tetragonal W2Ir9Ni (space group P4/mmm, #123), neutral Ir antisite on the Ni site (IrNi), relative to the pure elements, supercell of 48 atoms / HSE06 (remark: doubtful: it includes the strain energy of another functional's geometry) / formation enthalpy: 0.05 eV
orthorhombic Sb4SeTe5 (space group Imm2, #44), neutral Te antisite on the Sb site (TeSb) (site 4 of 4), relative to the pure elements, supercell of 30 atoms / PBEsol / formation enthalpy: -0.25 eV
UAsSb (space group P4/nmm), neutral Sb vacancy, 24-atom cell, from the pure elements / SOGGA11 (remark: doubtful: it includes the strain energy of another functional's geometry) / formation enthalpy: 1.01 eV
tetragonal CrTi2ZrN4 (space group I4/mmm, #139), neutral Zr vacancy defect (VZr), relative to the pure elements, supercell of 32 atoms / AM05 (remark: doubtful: it includes the strain energy of another functional's geometry) / formation enthalpy: 4.30 eV
monoclinic MgGeP2O8 (space group C2/m, #12), neutral Ge vacancy defect (VGe), relative to the pure elements, supercell of 48 atoms / r2SCAN+D3(BJ) / formation enthalpy: 11.63 eV
monoclinic Mn2SCl2 (space group C2/m, #12), neutral Mn vacancy defect (VMn), relative to the pure elements, supercell of 30 atoms / r²SCAN (remark: doubtful: it includes the strain energy of another functional's geometry) / formation enthalpy: 3.19 eV
Sc3SnO (space group Pm-3m), neutral Sc vacancy, 35-atom cell, from the pure elements / HSE06 (remark: doubtful: it includes the strain energy of another functional's geometry) / formation enthalpy: -0.41 eV
orthorhombic Sc14HfTi (space group Amm2, #38), neutral Sc vacancy defect (VSc) (site 1 of 7), relative to the pure elements, supercell of 32 atoms / HSE06 (remark: doubtful: it includes the strain energy of another functional's geometry) / formation enthalpy: 1.78 eV